Q: What does PBE give for Li2CO3 (C2/m)?
A: The mean distance from the Li site to its first shell of neighbours is 2.229 Å.

Task: estimate the PBEsol result for BiLi6SbO8 (P2).
Answer: mean distance from the Li site to its first shell of neighbours 2.157 Å

Q: What does PBE give for Li5In3O4 (C2/m)?
A: The mean distance from the Li site to its first shell of neighbours is 1.973 Å.